DFT-r2SCAN run on amorphous ternary oxide containing gallium and zinc in a mole ratio of 1 to 5, Zn atom (neighbours O at 1.94, 1.94, 1.94 and 2.11 Å; nearest metal Zn at 2.86 Å; 7.27 Å from the defect) at an O vacancy holding one H (charge 0; as H on metal; the missing O was bonded to 1 Ga and 2 Zn; nearest metals Zn at 1.8 Å, Zn at 2.1 Å, Zn at 2.7 Å, Ga at 2.7 Å and Zn at 2.8 Å) (remark: a learned potential made the glass; this form is never the stable one in HSE06) finished: s-projected atomic spin population (PAW sphere) = 0.002 electrons, p component of the local spin magnetization in the PAW sphere = 0.003 electrons, on-site d spin population (PAW sphere) = 0.003 electrons
LAK on r2SCAN geometries run on amorphous InGaZnO_x (In/Ga/Zn molar ratio 4/1/1), O atom (neighbours In at 2.15 Å (which has 4 O), In at 2.22 Å (5 O), In at 2.27 Å (6 O), In at 2.31 Å (6 O); 2.85 Å from the defect) at an O vacancy with one H 2.9 Å away (charge 0; as H on metal; the missing O was bonded to 3 In and 1 Zn; the metals nearest to the vacant site are In at 2.1 Å, In at 2.2 Å, Zn at 2.3 Å, In at 2.3 Å and In at 3.6 Å) (remark: a learned potential made the glass; it may ionize in a larger cell; this form is never the stable one in HSE06) finished: s-projected atomic spin population (PAW sphere) = 0.005 electrons, p component of the local spin magnetization in the PAW sphere = 0.049 electrons
DFT-r2SCAN run on amorphous InGaZnO4 cooled from the melt at 270 K/ps, Ga atom (neighbours O at 1.86, 1.86, 1.88, 2.09 and 2.14 Å; nearest metal Ga at 3.22 Å; 6.81 Å from the defect) at an O vacancy holding one H (charge 0; as H on metal; the missing O was bonded to 1 In and 2 Ga; nearest metals Ga at 1.7 Å, Ga at 1.7 Å, Zn at 2.9 Å, In at 3.4 Å and Zn at 3.5 Å) (remark: a learned potential made the glass; this form is never the stable one in HSE06) finished: s-projected atomic spin population (PAW sphere) = 0.003 electrons, p component of the local spin magnetization in the PAW sphere = 0.002 electrons, on-site d spin population (PAW sphere) = 0.001 electrons
LAK on r2SCAN geometries run on amorphous Ga-Zn oxide (Ga:Zn = 2:1), Ga atom (neighbours O at 1.81, 1.83, 1.84 and 1.89 Å; nearest metal Ga at 3.01 Å; 4.98 Å from the defect) at an O vacancy holding one H (charge 0; as H on metal; the missing O was bonded to 2 Ga and 1 Zn; nearest metals Ga at 1.7 Å, Ga at 1.9 Å, Zn at 2.0 Å, Zn at 3.1 Å and Ga at 3.3 Å) (remark: a learned potential made the glass; it may ionize in a larger cell; this form is never the stable one in HSE06) finished: s-projected atomic spin population (PAW sphere) = 0.008 electrons, p component of the local spin magnetization in the PAW sphere = 0.005 electrons, on-site d spin population (PAW sphere) = 0.001 electrons
DFT-r2SCAN run on amorphous In-Ga-Zn oxide (In:Ga:Zn = 1:2:1), In atom (neighbours O at 2.09, 2.15, 2.21 and 2.32 Å; nearest metal Zn at 2.86 Å; 1.78 Å from the defect) with the most spin in its sphere at an O vacancy with one H 3.4 Å away (charge 0; as H on metal; the missing O was bonded to 1 In, 2 Ga and 1 Zn; the metals nearest to the vacant site are In at 1.8 Å, Zn at 2.0 Å, Ga at 2.5 Å, Ga at 3.2 Å and Ga at 3.3 Å) (remark: a learned potential made the glass; this form is never the stable one in HSE06) finished: s-projected atomic spin population (PAW sphere) = 0.161 electrons, p component of the local spin magnetization in the PAW sphere = 0.106 electrons, on-site d spin population (PAW sphere) = 0.001 electrons
DFT-r2SCAN run on amorphous InGaZnO_x (In/Ga/Zn molar ratio 1/1/2), In atom (neighbours O at 2.10, 2.12, 2.23, 2.24 and 2.26 Å; nearest metal Ga at 3.11 Å; 1.98 Å from the defect) at an O vacancy with one H 3.6 Å away (charge 0; as H on metal; the missing O was bonded to 1 In, 1 Ga and 2 Zn; the metals nearest to the vacant site are In at 2.0 Å, In at 2.0 Å, Zn at 2.1 Å, Ga at 2.6 Å and Zn at 3.3 Å) (remark: a learned potential made the glass; it may ionize in a larger cell; this form is never the stable one in HSE06) finished: s-projected atomic spin population (PAW sphere) = 0.044 electrons, p component of the local spin magnetization in the PAW sphere = 0.029 electrons, on-site d spin population (PAW sphere) = 0.009 electrons
HSE06 on r2SCAN geometries run on amorphous InGaZnO_x (In/Ga/Zn molar ratio 2/1/1), O atom (neighbours Ga at 1.84 Å (which has 4 O), Ga at 1.92 Å (5 O), In at 2.09 Å (3 O); 3.46 Å from the defect) at an O vacancy holding one H (charge 0; as H on metal; the missing O was bonded to 2 In and 1 Ga; nearest metals In at 1.7 Å, Ga at 2.0 Å, In at 2.2 Å, Zn at 3.8 Å and In at 3.9 Å) (remark: a learned potential made the glass; it may ionize in a larger cell; this form is never the stable one in HSE06) finished: s-projected atomic spin population (PAW sphere) = 0.005 electrons, p component of the local spin magnetization in the PAW sphere = 0.047 electrons
HSE06 on r2SCAN geometries run on amorphous InGaZnO_x (In/Ga/Zn molar ratio 1/4/1), Ga atom (neighbours O at 1.86, 1.93, 1.94, 2.04 and 2.26 Å; H at 1.85 Å; nearest metal Zn at 2.84 Å; 1.85 Å from the defect) at an O vacancy holding one H (charge 0; as H on metal; the missing O was bonded to 2 Ga; nearest metals Ga at 1.7 Å, Ga at 2.1 Å, Ga at 2.7 Å, Zn at 2.8 Å and Zn at 3.1 Å) (remark: a learned potential made the glass; it may ionize in a larger cell; this form is never the stable one in HSE06) finished: s-projected atomic spin population (PAW sphere) = 0.016 electrons, p component of the local spin magnetization in the PAW sphere = 0.021 electrons, on-site d spin population (PAW sphere) = 0.009 electrons